Formula & Case & Theory & Remark & Result \\
\hline
Si dangling bond backed by Si_2O, with added SH, in the interface region of HfO2 on a Si(001) substrate & 0.6 Å into the silicon from its lower (001) interface with HfO2 (interface 2) & HSE & one site in one model; the site was built around H, so may be tight; a lower structure may be missing; the passivant also bonds to other atoms; not checked against measurements & passivation reaction energy (negative if exothermic) exchanging atoms with orthorhombic S8 and H2 molecules (Fermi level at mid-gap of Si) -1.86 eV; H2S passivation energy E_pass with 1/2 H2 evolved (EF = Ev + Eg/2 of Si, exothermic if negative) -1.43 eV \\
Ge dangling bond (backed by two Si and one Ge) with added SH near the interface of SiO2 on relaxed Si0.5Ge0.5(001) & Si0.5Ge0.5 side of interface 1, d = 0.9 Å & HSE & one site in one model; the site was built around H, so may be tight; a lower structure may be missing; not checked against measurements & passivation reaction energy (negative if exothermic) exchanging atoms with orthorhombic S8 and H2 molecules (Fermi level at mid-gap of Si0.5Ge0.5) -0.93 eV; passivation ΔE (exothermic negative) for reaction with H2S giving off 1/2 H2, Fermi level at gap center of Si0.5Ge0.5 -0.51 eV \\